an adlayer of atomic O on Ir(211) (1.09 nm² cell) was studied in rev-vdW-DF2, where its E_f per adsorbate at 0.9 nm⁻² (average, referenced to O2(g)) equals -2.63 eV, its E_f per adsorbate at 3.7 nm⁻² (average, referenced to O2(g)) equals -2.36 eV, its E_f per adsorbate at 5.5 nm⁻² (average, referenced to O2(g)) equals -2.07 eV, its E_f per adsorbate at 7.3 nm⁻² (average, referenced to O2(g)) equals -1.91 eV, its E_f per adsorbate at 9.1 nm⁻² (average, referenced to O2(g)) equals -1.76 eV and its E_f per adsorbate at 11.0 nm⁻² (average, referenced to O2(g)) equals -1.68 eV. A silicon-for-aluminum substitution (Si(Al)) in Al3 Zr1 in I4/mmm (4d Wyckoff site of Al, ZrAl3 structure type, Pearson symbol tI16) was studied in DFT-r2SCAN (remark: not checked against measurements), where its formation energy above that of the most favorable Si site, at the Al-rich extreme where the formation energy of a native defect falls to zero equals 0.22 eV, its formation energy above that of the most favorable Si site, at the Zr-rich extreme where the formation energy of a native defect falls to zero equals 0.22 eV and its E_f − E_f,min for Si sites at mid-range chemical potentials equals 0.22 eV.